Simulation summary

- TiO2 in the rutile structure with Zn on 1 of the Ti sites and H on 2 of the interstitial sites in 8 formula units, lowest arrangement found, stress-free, space group Cm, the ideal rutile cell's axes a ≤ b: PBEsol on r2SCAN+rVV10 geometries (remark: not checked against measurements) mean Born effective charge Z*aa of O -2.66 e, mean Born effective charge Z*bb of O -2.70 e, mean Born effective charge Z*cc of O -3.23 e, mean Born effective charge Z*aa of H 0.80 e, mean Born effective charge Z*bb of H 0.53 e, mean Born effective charge Z*cc of H 0.41 e
- amorphous SiO2 with 4.1 OH per nm², reaction O-H* + Ir(acac)3 → O-Ir(acac)2* + Hacac (Ir(acac)3 = tris(acetylacetonato)iridium) at a full inhibitor layer of (dimethylamino)trimethylsilane (bound by SiMe3(NMe2) + H* → SiC3H9* + C2H7N; 2.8 per nm²), 1.45 nm² cell: r2SCAN+rVV10 (remark: not checked against measurements; crowded by its periodic images; from a constrained structure, not a true saddle; one patch of a glass that a learned potential made; the slab has a lower form) activation energy Ea referenced to the adsorbed state 4.65 eV
- elementary step CH3CCH* + * → CH3CC* + H* on tetragonal MoSi2(112) with Si termination: rev-vdW-DF2 transition-state C–H bond length for the bond being broken 1.78 Å, ν_imag of the transition state (magnitude, slab frozen) 834 cm-1, net atomic Bader charges summed over the adsorbate in the transition state -2.15 e, change in forward activation energy on including zero-point energy -0.16 eV
- the reaction RuCl2(CO)3* + Si* → RuCl(CO)3* + SiCl* on Ru/Si-terminated CsCl-type RuSi(110): RPBE//rev-vdW-DF2 (remark: this method puts whole depositions too far uphill) energy of reaction with all species adsorbed separately -1.24 eV
- c-C5H5(a) → c-[CCHCHCHCH](a) + H(a) on NiSi2(111) (Si-terminated): RPBE//rev-vdW-DF2 forward activation barrier from the adsorbed reactant 1.50 eV
- disilicon dinitride oxide (Cmc21, no. 36), defect pair of an oxygen antisite on the nitrogen site and a missing nitrogen atom, charge -2: r²SCAN (remark: the vacancy's electrons may be shared out unevenly) net Bader charge of one oxygen atom located 2.7 Å from the centre of the defect -1.63 e, net Bader charge of one nitrogen atom located 2.7 Å from the centre of the defect -2.28 e, net Bader charge of one nitrogen atom located 3.0 Å from the centre of the defect -2.29 e, net Bader charge of one silicon atom located 3.0 Å from the centre of the defect 1.83 e, net Bader charge of one silicon atom located 3.1 Å from the centre of the defect 3.11 e, net Bader charge of one nitrogen atom located 3.1 Å from the centre of the defect -2.29 e
- Al0.67Sc0.33N (wurtzite), La content 8.33% of cation sites, (0001) film at -1% biaxial strain, one quasi-random Al28Sc16La4N48 cell, single domain: GGA-PBEsol (remark: the same calculation in r2SCAN+rVV10 missed its lab check) effective piezoelectric coefficient d33,f of a clamped film along the film normal 11.04 pm/V
- a-InGaZnO4 (cooling rate 3 K/ps), Ga atom (bonded to 5 O; to 4 O without the defect; 3.32 Å from the defect) at an O vacancy (charge 0; the missing O was bonded to 2 In and 1 Zn; nearest metals Zn at 1.6 Å, In at 1.9 Å, In at 1.9 Å, Ga at 3.3 Å and Zn at 3.6 Å): r²SCAN (remark: not checked against measurements; a learned potential made the glass; with the core hole its sign may differ) Ga 1s binding energy shift in the initial-state approximation, relative to the Ga mean in the pristine film 0.04 eV, initial-state ΔBE(Ga 1s) vs. the same atom without the defect 0.04 eV
- In-Ga-Zn oxide (amorphous, 2:3:1 metal atomic ratio), O atom (neighbours Ga at 1.87 Å (which has 4 O), In at 2.10 Å (4 O), In at 2.25 Å (6 O); 3.1 Å from the defect) at an O vacancy holding one H (charge 0; as H on metal; the missing O was bonded to 2 In, 1 Ga and 1 Zn; nearest metals In at 1.9 Å, In at 2.0 Å, In at 2.6 Å, In at 2.8 Å and Ga at 3.4 Å): LAK on r2SCAN geometries (remark: a learned potential made the glass; this form is never the stable one in HSE06) s-orbital spin population in the atom's PAW sphere 0.008 electrons, p-orbital spin population in the atom's PAW sphere 0.089 electrons
- pair of neutral V atoms in vacuum, lowest electronic state found, relative to the separate atoms: scalar-relativistic LDA (remark: not checked against measurements) pair potential V(r) at r = 0.2 Å 9934.6 eV, pair potential V(r) at r = 0.25 Å 6164.7 eV, pair potential V(r) at r = 0.3 Å 3963.9 eV, pair potential V(r) at r = 0.35 Å 2646.3 eV, pair potential V(r) at r = 0.4 Å 1841.0 eV, pair potential V(r) at r = 0.45 Å 1331.9 eV
- amorphous Ga-Zn oxide (Ga:Zn = 1:5), hydroxyl's O at interstitial H (charge +1): HSE06 ΔSCF on r2SCAN geometries (remark: a learned potential made the glass; some sites include a lasting rearrangement of the glass) 1σ of the O 1s CLS (N = 8 sites) 0.33 eV
- In-Ga-Zn oxide (amorphous, 1:2:1 metal atomic ratio), O atom (bonded to 1 Ga and 2 Zn; 2.35 Å from the defect) at an O vacancy (charge 0; the missing O was bonded to 1 In and 2 Ga; nearest metals Ga at 1.4 Å, In at 1.7 Å, Ga at 2.9 Å, Zn at 3.3 Å and Ga at 3.4 Å): HSE06 on r2SCAN geometries (remark: such values missed their lab check; a learned potential made the glass) ¹⁷O C_Q -3.39 MHz
- gaseous CuMe2⁺, singlet, rearranged, cation of: dimethylcopper: ωB97X-D3(BJ) zero-point energy 2.046 eV
- (111) surface of germanium with every outermost atom terminated by a single hydrogen atom, etch step (*Ge)3GeF + H2O(g) → (*Ge)2GeF(OH) + *GeH (H2O breaking the Ge-Ge back bond), 1.25 nm² cell: RPBE//r2SCAN+rVV10 (remark: not checked against measurements) adsorption energy E_ads before reaction (negative = exothermic) -0.06 eV, energy change on forming the product from the separated reactants 1.09 eV
- amorphous ternary oxide containing gallium and zinc in a mole ratio of 1 to 2, O atom (neighbours Ga at 1.85 Å (which has 4 O), Zn at 1.98 Å (4 O), Zn at 2.05 Å (3 O), Zn at 2.13 Å (3 O); 3.21 Å from the defect) at an O vacancy (charge +1; the missing O was bonded to 1 Ga and 3 Zn; nearest metals Zn at 2.0 Å, Zn at 2.1 Å, Zn at 2.3 Å, Zn at 3.0 Å and Ga at 3.0 Å): LAK on r2SCAN geometries (remark: not checked against measurements; a learned potential made the glass; this form is never the stable one in HSE06) ¹⁷O Fermi contact term -44.8 MHz, principal ¹⁷O HFCC (smallest in magnitude) -33.9 MHz, principal ¹⁷O hyperfine coupling constant of intermediate magnitude -34.3 MHz, ¹⁷O HFC tensor principal value of greatest magnitude -66.3 MHz
- gas-phase reaction MoCpH(CO)3 + H2 → MoH2(CO)3 + CpH: transition-state theory on ωB97M-V//PBE0-D3(BJ) (remark: not checked against measurements; the saddle lies below the separated products; oxidative addition wasn't searched) log10 k_eff (s⁻¹) per molecule at 100 Pa co-reactant pressure and 200 °C -25.6, log10 k_eff (s⁻¹) per molecule at 100 Pa co-reactant pressure and 300 °C -19.6, log10 k_eff (s⁻¹) per molecule at 100 Pa co-reactant pressure and 400 °C -16.1
- gaseous ScCl2(NHMe), name: dichloro(methylamido)scandium: ωB97M-V//ωB97X-D3(BJ) N 2p weight in the hole orbital created by vertical ionization 73 %, Sc 3d weight in the hole orbital created by vertical ionization 10 %, H 1s weight in the hole orbital created by vertical ionization 10 %, rms radius of the hole orbital for vertical ionization 1.4 Å
- gas-phase reaction Zr(NEt2)4 + NH3 → Zr(NH2)(NEt2)3 + HNEt2: transition-state theory on r2SCAN-D4//PBE0-D3(BJ) (remark: not checked against measurements; the barrier from the reactants' complex may be much higher) log10 k_eff (s⁻¹) per molecule at 100 Pa co-reactant pressure and 200 °C -0.8, log10 k_eff (s⁻¹) per molecule at 100 Pa co-reactant pressure and 300 °C -0.4, log10 k_eff (s⁻¹) per molecule at 100 Pa co-reactant pressure and 400 °C 0.0
- oxygen vacancy in amorphous indium–zinc oxide (In:Zn atomic ratio 2:1), mean over samples, Fermi level at the conduction band minimum, against ½O2: HSE (remark: a learned potential made the glass; not checked against measurements) site-minimum formation energy, charge +2 1.22 eV, site-minimum formation energy, charge 0 2.30 eV
- gas-phase dissociative ionization e⁻ + disilazane → SiH3NHSiH2⁺ + H + 2 e⁻: CCSD(T)//ωB97X-D3(BJ) (remark: not checked against measurements) thermodynamic energy threshold E_thr at 0 K 10.46 eV
- amorphous ternary oxide containing indium and zinc in a mole ratio of 1 to 2, O atom (bonded to 3 In; 3.92 Å from the defect) at interstitial H (charge -1; as a hydroxyl; nearest metals Zn at 2.5 Å, Zn at 2.5 Å, Zn at 2.7 Å, In at 2.9 Å and Zn at 3.1 Å): r²SCAN (remark: not checked against measurements; a learned potential made the glass; it may ionize in a larger cell; metals trap two of the electrons, and in HSE06 such forms are almost never as stable as charge +1; includes a lasting rearrangement of the glass; without the cell's charged background, about 0.2 eV higher per unit of positive charge; with the core hole its sign may differ) O 1s binding energy shift in the initial-state approximation, relative to the O mean in the pristine film 0.17 eV, initial-state ΔBE(O 1s) vs. the same atom without the defect 0.01 eV
- CoI2* → CoI* + I* on Al/Co-terminated CoAl(110): optB88-vdW//rev-vdW-DF2 (remark: this method puts whole depositions too far uphill; the program warned about an electronic state) energy of reaction with all species adsorbed separately -0.15 eV
- Co at the Ir/TiN coincidence phase boundary with (111) planes facing each other and N-terminated TiN, one solute atom per 1.02 nm², matched at 16:13 surface cells, rotated by 13.9°, TiN strained by 0.8% and 0.8%: RPBE (remark: the same calculation in r2SCAN missed its lab check; an idealized interface, with no sites tried inside the TiN) free-surface minus interface segregation energy per solute atom (Rice-Wang, negative = embrittling), with the solute on the TiN fracture surface 0.16 eV
- bare m-ZrO2(-111) surface, surface Zr atom (bonded to 6 O, and to S of the adsorbate; 1.3 Å below the adsorbate-free surface's top heavy atom) beside reacted H2S (split into SH (on Zr) and H (on O)), coverage 0.75 per nm²: PBEsol ΔSCF on r2SCAN+rVV10 geometries (remark: its lab check passed, but had no case like this; its calibration, in a metal, may not carry over; other products may be lower; less sure for a transition metal in a compound) EB(Zr 3d5/2) (adsorbate-free surface E_vac = 0, calibrated to one experimental line) 186.26 eV
- gaseous TaCl4I, name: tetrachloroiodotantalum: r2SCAN-D4//ωB97X-D3(BJ) (remark: not checked against measurements; probably a little low, as the bonds to iodine come out too short) VEA 2.20 eV, vertical detachment energy (VDE) of the anion 2.70 eV
- gas-phase reaction SiH3(NHtBu) → SiH2 + tBuNH2: r2SCAN-D4//PBE0-D3(BJ) (remark: not checked against measurements; the saddle lies below the separated products) ΔH‡ (298 K), one step 266.2 kJ/mol
- gas-phase dissociative electron attachment e⁻ + Si(CH2Ph)(OMe)3 → Si(CH2Ph)(OMe)2 + OCH3⁻: r2SCAN-D4//ωB97X-D3(BJ) (remark: not checked against measurements) thermodynamic energy threshold E_thr at 0 K 3.49 eV
- In-Ga-Zn oxide (amorphous, 1:3:6 metal atomic ratio), O atom (bonded to 2 Ga and 1 Zn at 1.77 to 1.91 Å), defect-free, quenched sample 4: HSE06 on r2SCAN geometries (remark: such values missed their lab check; a learned potential made the glass) ¹⁷O C_Q 5.02 MHz
- Si40O40N18C10H14 model of amorphous SiOCN with 11 at.% hydrogen, reaction Si-C + NH3 → Si-NH2 + H-C of one molecule with one Si-C bond, at one 1.98 Å bond picked for a low transition state and for a low product, with the attacked Si bonded to 2 O, 1 N and 1 C, and the leaving C to 2 H and 2 Si at angles of 97°, 109° and 140° to the bond, at the transition state: r2SCAN+rVV10 (remark: the glass is a bond-switching model) distance between the attacked Si and the leaving C 2.65 Å, r(Si_attacked–N_molecule) 1.87 Å, separation between the incoming molecule's N and the transferred H 1.04 Å, distance between the leaving C and the transferred H 2.27 Å
- B-Ta2O5 (C2/c), interstitial Al: HSE (remark: this charge state isn't settled) d_min(Al–O), q = +3 1.85 Å, d_min(Al–O), q = +2 1.84 Å
- aqueous cleavage of the In-O bond of In(OH)2(H2O)-OZn(OH)(H2O)2 (a cluster model of an oxide of In, Ga, Zn or Sn, such as IGZO or ITO) by HF, 3 further explicit waters, etchant at 1 mol/L, a path on which the metal first binds the new group: ωB97M-V/SMD//B3LYP-D4 (remark: this method missed its lab check; includes the metal's uptake of water; the metal may hold too few waters; forms with a further bridge, which can be much lower, were left out) free energy of the pre-reaction complex with respect to the isolated reactants at 25 °C -37.7 kJ/mol, activation free energy from the separated reactants to the first transition state (In–F bond formation) at 25 °C 2.5 kJ/mol, free energy of intermediate 1 (bond not yet cleaved, new ligand other than water bound to the metal) at 25 °C with respect to the separated reactants -45.2 kJ/mol, free energy at 25 °C of the second activated complex (2 hydrogen transfers) relative to the sum of the individual reactant free energies -4.9 kJ/mol, Gibbs energy of the 2nd intermediate with respect to the infinitely separated reactants at 25 °C (bond retained, new group other than water coordinated to the metal) -10.7 kJ/mol, G_rel of the 3rd TS (In-O bond-breaking step, T = 25 °C, zero at isolated reactants) -3.0 kJ/mol
- Ta(HF)NF(ads) → TaNF(ads) + HF(ads) on ε-TaN(10-11) (N termination): optB88-vdW//rev-vdW-DF2 (remark: the same calculation in rev-vdW-DF2 missed its lab check; freeing the products takes more than this barrier; a reactant or product has no intact minimum) forward activation barrier from the adsorbed reactant 0.33 eV